First-principles data

formula  system  method  remark  optical permittivity along a  optical permittivity along b  optical permittivity along c
rutile TiO2 with 2 Ti replaced by Ca and 2 oxygen vacancies in a supercell of 8 formula units  lowest arrangement found, stress-free, space group Amm2, the ideal rutile cell's axes a ≤ b  DFT (PBEsol)  the same calculation in PBEsol on the r2SCAN+rVV10 structure missed its lab check; the rutile cell is probably only metastable; the rutile cell is partly reconstructed; its symmetry isn't settled  4.85  4.85  5.32